Simulation summary

Calculations on SnCSi₆ (space group Pm) with PW91 (remark: doubtful: it includes the strain energy of another functional's geometry) yield a mixing energy relative to SnSi₃ and CSi₃ in the P3m1 structure of 22.95 meV atom⁻¹.